DFT results

InNaCs$_{2}$I$_{4}$ (No. 10); PET-OMat-S+D3(BJ) (machine-learned potential); arithmetic mean of the Voigt and Reuss shear moduli: 5.22 GPa; Young's modulus E in the Hill approximation: 13.81 GPa; Poisson's ratio (Hill): 0.322; longitudinal sound velocity v$_{l}$ (polycrystalline): 2.202 km/s; polycrystalline transverse sound velocity: 1.127 km/s; θ$_{D}$^el: 104.9 K
In3Ga2As2Bi3 (R3m); DFT (PBEsol); arithmetic mean of the Voigt and Reuss shear moduli: 18.54 GPa; Young's modulus E in the Hill approximation: 48.84 GPa; elastic tensor component C$_{11}$: 71.50 GPa; elastic tensor component C$_{12}$: 34.27 GPa; elastic tensor component C$_{13}$: 27.48 GPa; elastic tensor component C$_{33}$: 78.87 GPa
Ba2P (Fm-3m); PET-OMAD-S (machine-learned potential); arithmetic mean of the Voigt and Reuss shear moduli: 16.30 GPa; Young's modulus E in the Hill approximation: 42.36 GPa; elastic tensor component C$_{11}$: 65.79 GPa; elastic tensor component C$_{12}$: 19.88 GPa; elastic tensor component C$_{44}$: 12.93 GPa; Poisson's ratio (Hill): 0.299
Mg2Cd2Se3S (P1); DFT (PBEsol); arithmetic mean of the Voigt and Reuss shear moduli: 9.55 GPa; Young's modulus E in the Hill approximation: 25.33 GPa; highest Γ-point phonon frequency of the simulation cell: 338.9 1/cm; ΔE$_{mix}$ vs. Pc MgCdSe$_{2}$ and Pc MgCdS$_{2}$: -7.394 meV/atom; Poisson's ratio (Hill): 0.327; longitudinal sound velocity v$_{l}$ (polycrystalline): 2.851 km/s
AgPt$_{4}$Sr (No. 216); PET-MAD-S 1.6 (machine-learned potential); arithmetic mean of the Voigt and Reuss shear moduli: 63.66 GPa; Young's modulus E in the Hill approximation: 166.1 GPa; elastic tensor component C$_{11}$: 209.8 GPa; elastic tensor component C$_{12}$: 107.8 GPa; elastic tensor component C$_{44}$: 73.84 GPa; Poisson's ratio (Hill): 0.305
Cd$_{2}$Be$_{2}$STe$_{3}$ (No. 25); PET-MAD-S 1.6 (machine-learned potential); arithmetic mean of the Voigt and Reuss shear moduli: 22.74 GPa; Young's modulus E in the Hill approximation: 59.39 GPa; Poisson's ratio (Hill): 0.306; longitudinal sound velocity v$_{l}$ (polycrystalline): 3.937 km/s; polycrystalline transverse sound velocity: 2.082 km/s; θ$_{D}$^el: 233.8 K
Cd$_{2}$PbSSe$_{2}$ (No. 156); DFT (LDA); arithmetic mean of the Voigt and Reuss shear moduli: 32.90 GPa; Young's modulus E in the Hill approximation: 85.81 GPa; elastic tensor component C$_{11}$: 115.0 GPa; elastic tensor component C$_{12}$: 50.49 GPa; elastic tensor component C$_{13}$: 54.89 GPa; elastic tensor component C$_{33}$: 106.7 GPa
CdZnBe$_{2}$Te$_{4}$ (No. 6); optPBE-vdW; arithmetic mean of the Voigt and Reuss shear moduli: 24.46 GPa; Young's modulus E in the Hill approximation: 62.20 GPa; Poisson's ratio (Hill): 0.272; longitudinal sound velocity v$_{l}$ (polycrystalline): 3.838 km/s; polycrystalline transverse sound velocity: 2.150 km/s
Li$_{4}$Cs$_{2}$Br$_{3}$Cl$_{3}$ (No. 23); HISS+SOC; arithmetic mean of the Voigt and Reuss shear moduli: 9.60 GPa; Young's modulus E in the Hill approximation: 24.85 GPa; highest Γ-point phonon frequency of the simulation cell: 385.4 1/cm; ΔE$_{mix}$ vs. P-4m2 CsLi$_{2}$Br$_{3}$ and P-4m2 CsLi$_{2}$Cl$_{3}$: 4.309 meV/atom; Poisson's ratio (Hill): 0.294; longitudinal sound velocity v$_{l}$ (polycrystalline): 3.197 km/s
Ru3AuAl4 (Pmmm); PET-MAD-S 1.6 (machine-learned potential); arithmetic mean of the Voigt and Reuss shear moduli: 110.4 GPa; Young's modulus E in the Hill approximation: 277.4 GPa; Poisson's ratio (Hill): 0.257; longitudinal sound velocity v$_{l}$ (polycrystalline): 6.065 km/s; polycrystalline transverse sound velocity: 3.469 km/s; θ$_{D}$^el: 478.9 K
Li2LaLuTe4 (P2/m); PET-MAD-S 1.6 (machine-learned potential); arithmetic mean of the Voigt and Reuss shear moduli: 18.07 GPa; Young's modulus E in the Hill approximation: 45.96 GPa; Poisson's ratio (Hill): 0.272; longitudinal sound velocity v$_{l}$ (polycrystalline): 3.119 km/s; polycrystalline transverse sound velocity: 1.747 km/s; θ$_{D}$^el: 187.6 K
HfZr3Ta2Nb2Ge4 (C2); SevenNet-l3i5 (machine-learned potential); arithmetic mean of the Voigt and Reuss shear moduli: 51.33 GPa; Young's modulus E in the Hill approximation: 137.9 GPa; highest Γ-point phonon frequency of the simulation cell: 241.4 1/cm; ΔE$_{mix}$ vs. Immm Zr$_{2}$TaNbGe$_{2}$ and Immm Hf$_{2}$TaNbGe$_{2}$: -5.053 meV/atom; Poisson's ratio (Hill): 0.343; longitudinal sound velocity v$_{l}$ (polycrystalline): 4.747 km/s
ZnIn2SnN4 (Pmm2); DFT (PBEsol); arithmetic mean of the Voigt and Reuss shear moduli: 55.55 GPa; Young's modulus E in the Hill approximation: 146.8 GPa; highest Γ-point phonon frequency of the simulation cell: 626.9 1/cm; Poisson's ratio (Hill): 0.321; longitudinal sound velocity v$_{l}$ (polycrystalline): 5.595 km/s; polycrystalline transverse sound velocity: 2.873 km/s
Ga$_{5}$P$_{2}$AsBi$_{2}$ (No. 5); PET-OMat-S (machine-learned potential); arithmetic mean of the Voigt and Reuss shear moduli: 33.13 GPa; Young's modulus E in the Hill approximation: 81.82 GPa; Poisson's ratio (Hill): 0.235; longitudinal sound velocity v$_{l}$ (polycrystalline): 4.064 km/s; polycrystalline transverse sound velocity: 2.393 km/s; θ$_{D}$^el: 266.7 K
Ga4In2N4SbP (Cm); PET-OMat-S (machine-learned potential); arithmetic mean of the Voigt and Reuss shear moduli: 43.07 GPa; Young's modulus E in the Hill approximation: 111.3 GPa; highest Γ-point phonon frequency of the simulation cell: 630.3 1/cm; Poisson's ratio (Hill): 0.292; longitudinal sound velocity v$_{l}$ (polycrystalline): 4.960 km/s; polycrystalline transverse sound velocity: 2.688 km/s
BiRbK$_{2}$F$_{6}$ (No. 146); vdW-DF-cx; arithmetic mean of the Voigt and Reuss shear moduli: 10.17 GPa; Young's modulus E in the Hill approximation: 27.62 GPa; elastic tensor component C$_{11}$: 59.72 GPa; elastic tensor component C$_{12}$: 36.91 GPa; elastic tensor component C$_{13}$: 24.13 GPa; elastic tensor component C$_{33}$: 30.90 GPa